{"formula": "*MoOI₃ → *MoI₃ + *O over Mo(110)", "xc": "rev-vdW-DF2", "remark": "this method puts whole depositions too far uphill; a bond is so stretched that an adsorbate may be little more than its pieces", "reaction energy (each species adsorbed separately) [eV]": -0.43}
{"formula": "amorphous HfO2 with 6.7 OH per nm²", "case": "reaction [C6H5S]* + Hf(NMe2)4 → NMe2* + [C6H5S]Hf(NMe2)3 (Hf(NMe2)4 = tetrakis(dimethylamido)hafnium) at a full inhibitor layer of benzenethiol (bound by PhSH + OH* → C6H5S* + H2O; 4.2 per nm²), less one molecule per cell,, 1.19 nm² cell", "xc": "r²SCAN+rVV10", "remark": "not checked against measurements; one patch of a glass that a learned potential made; the separated products may be too high", "reaction energy (from the separated reactants to the separated products) [eV]": -0.08}
{"formula": "CHCHCO* + O* → CCHCO* + OH* step on the (0001) surface of Ru", "xc": "optB88-vdW//rev-vdW-DF2", "remark": "not checked against measurements", "reaction energy (each species adsorbed separately) [eV]": 0.55}
{"formula": "methylated a-SiO₂ representing SiOCH, with surface densities of 2.8 nm⁻² for Si-CH₃ and 1.4 nm⁻² for OH", "case": "reaction O-H* + Mo(NtBu)2(NMe2)2 → O-Mo(NtBu)(NHtBu)(NMe2)2* (Mo(NtBu)2(NMe2)2 = bis(tert-butylimido)bis(dimethylamido)molybdenum), 1.45 nm² cell", "xc": "optB88-vdW//r²SCAN+rVV10", "remark": "not checked against measurements; one patch of a glass that a learned potential made; the slab may have a lower form", "reaction energy (from the separated reactants to the adsorbed products) [eV]": -1.56}
{"formula": "F-terminated β-Ga₂O₃(010) (11.6 F/nm²)", "case": "ligand transfer F* + AlCl(CH3)2 → Cl* + AlF(CH3)2, which hands Cl to a top Ga atom (originally bonded to 3 F and 2 O; already with 1 Cl in place of as many F), 1.37 nm² cell", "xc": "HSE06-D3(BJ)//r²SCAN+rVV10", "remark": "not checked against measurements; other bonds change too; the surface is metastable, as it has a lower form", "reaction energy (from the separated reactants to the adsorbed products, before desorption) [eV]": -1.98}
{"formula": "beta-Si₃N₄ (0001) surface, 6.0 NH₂/nm² + 6.0 NH/nm²", "case": "reaction N-H* + N-Hf(NH2)3* → (N)2Hf(NH2)2* + NH3 (condensation; following N-H* + HfCl4 → N-HfCl3* + HCl and then N-HfCl3* + NH3 → N-HfCl2(NH2)* + HCl and then N-HfCl2(NH2)* + NH3 → N-HfCl(NH2)2* + HCl and then N-HfCl(NH2)2* + NH3 → N-Hf(NH2)3* + HCl; the grafted Hf is bonded to one N and two NH2 of the surface), 1.50 nm² cell", "xc": "r²SCAN+rVV10", "remark": "not checked against measurements", "reaction energy (to the separated products) [eV]": 0.00, "reaction energy (to the separated products, at the best site found) [eV]": -0.05, "reaction energy (to the adsorbed products, before desorption) [eV]": -0.39, "desorption energy of the gaseous product [eV]": 0.39}
{"formula": "bare W(110)", "case": "reaction [C5H7O2]* + Zr(NMe2)4 → NMe2* + [C5H7O2]Zr(NMe2)3* (Zr(NMe2)4 = tetrakis(dimethylamido)zirconium) at a full inhibitor layer of acetylacetone (enol) (bound by Hacac → C5H7O2* + ½ H2; 2.7 per nm²), 1.48 nm² cell", "xc": "r²SCAN+rVV10", "remark": "not checked against measurements", "reaction energy (from the separated reactants to the adsorbed products) [eV]": 0.64}
{"formula": "bare C54-TiSi2(001)", "case": "reaction Ru(chd)(CO)3 → Ru(chd)(CO)2* + CO* (with further changes of bonds; Ru(chd)(CO)3 = tricarbonyl(1,3-cyclohexadiene)ruthenium), 1.57 nm² cell", "xc": "optB88-vdW//r²SCAN+rVV10", "remark": "not checked against measurements; other bonds change too; the slab has a lower form", "reaction energy (from the separated reactants to the adsorbed products) [eV]": -3.12}
{"formula": "clean Ir(111)", "case": "reaction B2H6 → H* + B2H5* (dissociative adsorption), 1.02 nm² cell", "xc": "RPBE//r²SCAN+rVV10", "remark": "not checked against measurements; other bonds change too", "reaction energy (from the separated reactants to the product) [eV]": -1.64}
{"formula": "Si₅₂N₅₆H₁₆ supercell representing Si-rich amorphous SiN:H with 13 at% H", "case": "reaction Si-Si + H2O → Si-OH + H-Si of one molecule with one Si-Si bond, mean over 3 typical bonds", "xc": "r²SCAN+rVV10", "remark": "this method missed its lab check on reaction energies; the glass is a bond-switching model; many such bonds gave no path; at some sites the attacked bond doesn't fully break", "reaction energy (from the free gas and the empty glass, negative if favourable) [eV]": -0.04}
{"formula": "InGaZnO₄ in non-crystalline form", "case": "reaction In-O + H2O → In-OH + H-O of one molecule with one In-O bond, at one 2.13 Å bond picked for a low transition state, with the attacked In bonded to 5 O, and the leaving O to 1 Ga and 2 In at angles of 94° and 120° to the bond", "xc": "r²SCAN on r²SCAN+rVV10 geometries", "remark": "the same calculation in r2SCAN+rVV10 missed its lab check on reaction energies; a learned potential made the glass; other bonds change too; the search is unsure in glasses with a metal; the attacked bond doesn't fully break", "reaction energy (from the free gas and the empty glass, negative if favourable) [eV]": 0.13}
{"formula": "the reaction Rh(acac)3* → Rh(acac)2* + acac* on Rh(111)", "case": "acac: acetylacetonate", "xc": "RPBE//rev-vdW-DF2", "remark": "this method puts whole depositions too far uphill", "reaction energy (each species adsorbed separately) [eV]": -0.33}
{"formula": "clean Cu(111)", "case": "reaction HfCp(NMe2)3 → C11H22HfN3* + H* (by C-H scission; HfCp(NMe2)3 = (cyclopentadienyl)tris(dimethylamido)hafnium) at a full inhibitor layer of 2,2,6,6-tetramethyl-3,5-heptanedione (enol) (bound by Hthd → C11H19O2* + ½ H2; 1.3 per nm²), less one molecule per cell,, 1.48 nm² cell", "xc": "r²SCAN+rVV10", "remark": "not checked against measurements; a product has no bond to the surface, and might desorb; the inhibitors move aside, over an unknown barrier", "reaction energy (from the separated reactants to the adsorbed products) [eV]": -0.94}
{"formula": "NO(a) → N(a) + O(a) dissociation step on the Co/Si-terminated CoSi₂(110) facet", "xc": "optB88-vdW//rev-vdW-DF2", "remark": "not checked against measurements", "reaction energy (each species adsorbed separately) [eV]": -3.03}
{"formula": "reaction Ta((CH3)3CN)(N(CH3)2)(NH3)* → Ta((CH3)3CN)(NH3)* + N(CH3)2* on N-terminated ε-TaN(10-11)", "xc": "optB88-vdW//rev-vdW-DF2", "remark": "this method puts whole depositions too far uphill", "reaction energy (each species adsorbed separately) [eV]": 0.26}
{"formula": "CH₃NCH₂_ad → CH₃NCH_ad + H_ad on Al-terminated γ-TiAl (110)", "xc": "rev-vdW-DF2", "remark": "not checked against measurements", "reaction energy (each species adsorbed separately) [eV]": -0.46}
{"formula": "otherwise H-covered GaN(000-1)", "case": "reaction CH3* + H* → CH4(g) (recombinative desorption) at two neighbouring top atoms (N-CH3 and N-H), H on three top atoms in four, 1.05 nm² cell", "xc": "HSE06-D3(BJ)//r²SCAN+rVV10", "remark": "not checked against measurements", "reaction energy (to the separated products) [eV]": 4.06}
{"formula": "clean TiN (100) facet", "case": "reaction MoCp2H2 → MoH2(C5H5)* + C5H5* (MoCp2H2 = bis(cyclopentadienyl)dihydridomolybdenum), 1.16 nm² cell", "xc": "r²SCAN+rVV10", "remark": "not checked against measurements", "reaction energy (from the separated reactants to the adsorbed products) [eV]": -2.32}
{"formula": "the reaction SiHCl2* → SiHCl* + Cl* on Si-terminated IrSi(011) (axes b < a < c)", "xc": "RPBE//rev-vdW-DF2", "remark": "not checked against measurements", "reaction energy (each species adsorbed separately) [eV]": -0.46}